Computed values

| Crystal | Space group | System | Method | Least direct gap by G0W0 from HSE06 [eV] | Excess of the least direct gap over the band gap by G0W0 from HSE06 [eV] |
|---|---|---|---|---|---|
| Sc$_2$CS | R-3m | start: HSE06 | G0W0@HSE06 | 1.30 | 0.79 |
| AgHgSbSe$_2$ | P2$_1$/m | start: HSE06 | G0W0@HSE06 | 0.91 | 0.19 |
| InAsTe$_3$ | P2$_1$/m | start: HSE06 | G0W0@HSE06 | 0.54 | 0.41 |
| CdSnSbAs | Cc | start: HSE06 | G0W0@HSE06 | 0.16 | 0.00 |
| Ag$_2$HgSiSe$_4$ | I-42m | start: HSE06 | G0W0@HSE06 | 1.23 | 0.06 |
| ScInSe$_2$ | R-3m | start: HSE06 | G0W0@HSE06 | 1.95 | 1.05 |